Compound	Space group	System	Functional	Remark	Result	expt.
alpha-lithium nitride	-	(11-20)-oriented surface, 12.6 Å film	HSE06@PBE	-	calculated electronic band gap 1.6 eV	bulk Li3N (P6/mmm): band gap = 2.2 eV (300 K)
AlBP2	C2/m	(100) surface, 11.8 Å film	PBEsol	-	work function φ 5.3 eV	-
Be3Zn3S4Se2	Cm	-	PBEsol	-	calculated electronic band gap 2.7 eV	-
ordered Si0.5Ge0.25Sn0.25	R3m	neutral silicon self-interstitial (Si_i), 52-atom cell, from the pure elements	PET-OMat-S (machine-learned potential)	-	defect formation enthalpy ΔHf 2.5 eV	-
PtNiAl2	I4/mmm	(100)-oriented surface, 8.3 Å film	r2SCAN	-	calculated electronic band gap 0.0 eV	-
ordered PtS1.5Te0.5	P3m1	neutral platinum-site vacancy (V_Pt) (next to 3 S and 3 Te), 24-atom cell	vdW-DF-C09	-	DOS within ~0.4 eV of EF 0.298 states/eV per atom	-
Ga5P2As3	Cm	neutral As vacancy (site 1 of 2), 30-atom cell	PBEsol	doubtful: the moment doesn't fit the electron count, so bands are partly filled on this k-mesh	total magnetization of the cell 0.698 μ_B; maximum local spin moment 0.089 μ_B	-
chalcopyrite CdGeP2	I-42d	(110) surface, 8.1 Å film	r2SCAN	-	ionization energy 5.6 eV	-
TiPd2Te4Se2	P3m1	sheet, 1 layer	PBE	doubtful	work function φ 5.3 eV	-
hexagonal LiZnSb	P63mc	(10-10) surface, 3.9 Å film	PBE	-	calculated electronic band gap 0.0 eV	-
Ta2NbC3	I4/mmm	(001)-oriented surface, 20.0 Å film	PBE	-	DOS within ~0.2 eV of EF 0.303 states/eV per atom	-
Co3Au	Pm-3m	(111)-oriented surface, 4.2 Å film	PBE	-	maximum local spin moment 1.829 μ_B	-
ordered Cd0.5Hg0.5Te	R3m	indium-on-mercury substitution (In_Hg), 1 in 7	SevenNet-l3i5+D3(BJ) (machine-learned potential)	-	energy of substitution -0.3 eV	-
ordered SnS0.5Se1.5	Pc	sheet, 2 layers	LDA	doubtful	electron affinity 5.5 eV	-
Sc3B5AsP7	Pm	-	PBEsol	-	formation enthalpy -0.4 eV atom⁻¹	-
ordered K0.5Rb1.5NiO2	Amm2	-	PBE	-	theoretical density 3.437 g/cc; mean NN distance 2.166 Å; unit cell dimension a 5.934 Å; b lattice parameter 5.940 Å; c-axis length 13.07 Å; average distance from Rb to its 5 nearest neighbors 2.961 Å	-